{"compound": "a-Ta₂O₅ slab with 4.7 surface OH per nm²", "system": "HfCl4 adsorbed on a full inhibitor layer of acetylacetone (enol) (bound by Hacac + OH* → C5H7O2* + H2O; 3.1 per nm²), less one molecule per cell,, 1.27 nm² surface unit cell, gas-phase pressure of 10 Pa", "method": "transition-state theory on HSE06-D3(BJ)//r²SCAN+rVV10", "remark": "not checked against measurements; one patch of a glass that a learned potential made; the slab has a lower form; with estimated vibrations", "log10 of the equilibrium fractional coverage by the intact molecule, ignoring reactions (250 °C)": 0.0}
{"compound": "amorphous HfO2 with 6.7 OH per nm²", "system": "tetrakis(tert-butoxo)hafnium adsorbed on a full inhibitor layer of aniline (bound by aniline + OH* → C6H6N* + H2O; 4.2 per nm²), 1.19 nm² cell, gas at 10 Pa", "method": "transition-state theory on ωB97M-V//r²SCAN+rVV10", "remark": "not checked against measurements; crowded by its periodic images; one patch of a glass that a learned potential made; with estimated vibrations", "log10 of the equilibrium fractional coverage by the intact molecule, ignoring reactions (250 °C)": -6.3}
{"compound": "bare Cu(111) slab", "system": "tetrakis(dimethylamido)hafnium adsorbed on a full inhibitor layer of methanesulfonic acid (bound by MeSO3H → CH3SO3* + ½ H2; 5.4 per nm²), less one molecule per cell,, 1.48 nm² surface unit cell, gas-phase pressure of 10 Pa", "method": "transition-state theory on optB88-vdW//r²SCAN+rVV10", "remark": "not checked against measurements; the inhibitors move aside, over an unknown barrier; the reference layer relaxed to a lower form; with estimated vibrations", "log10 of the equilibrium fractional coverage by the intact molecule, ignoring reactions (250 °C)": -4.2}
{"compound": "a-Si₂N₂O (NH₂: 1.7 nm⁻², OH: 3.4 nm⁻², NH: 3.4 nm⁻²)", "system": "Mo(CO)6 adsorbed, 1.18 nm² surface unit cell, gas-phase pressure of 10 Pa", "method": "transition-state theory on ωB97M-V//r²SCAN+rVV10", "remark": "not checked against measurements; one patch of a glass that a learned potential made; the slab has a lower form", "log10 of the equilibrium fractional coverage by the intact molecule, ignoring reactions (250 °C)": -7.3}